Calculated properties

LiBeAs (space group P63mc) / EV93 / hole mass (harmonic mean over directions): 0.230 m_e
beta-NaS (space group P63/mmc) / DFT (LDA) (remark: doubtful) / hole mass (harmonic mean over directions): 0.822 m_e
TiZrMg4O8 (space group P-1) / AM05 / hole mass (harmonic mean over directions): 0.954 m_e
CuKTe (space group P-6m2) / DFT-PBEsol / hole mass (harmonic mean over directions): 0.241 m_e / shear modulus (Hill average): 20.10 GPa / Young's modulus (Hill average): 50.24 GPa / elastic constant C11: 94.85 GPa / elastic constant C12: 37.23 GPa
ReZnF6 (space group R-3) / GAM / hole mass (harmonic mean over directions): 5.590 m_e / largest spin moment on one atom: 2.430 μB
AlMg2NaSeS3 (space group Cm) / DFT-PBEsol (remark: doubtful) / hole mass (harmonic mean over directions): 1.588 m_e
SnCdO3 (space group Pnma) / DFT-PBEsol / hole mass (harmonic mean over directions): 1.897 m_e
SrSbO3 (space group C2/m) / mTASK (remark: doubtful) / hole mass (harmonic mean over directions): 0.776 m_e
GaAlIn3PAs4 (space group C2) / DFT-r2SCAN / hole mass (harmonic mean over directions): 0.132 m_e / energy of mixing from In3Al2PAs4 and In3Ga2PAs4 in the Imm2 structure: 0.962 meV/atom
GaAlIn2S4 (space group C2) / WC (remark: doubtful: the gap is so narrow that the bands may be inverted) / hole mass (harmonic mean over directions): 0.446 m_e
In3Ga3STe5 (space group Cm) / r2SCAN+D3(BJ) / hole mass (harmonic mean over directions): 0.326 m_e
ZnMg2S2Se (space group Cmc21) / vdW-DF2 / hole mass (harmonic mean over directions): 0.602 m_e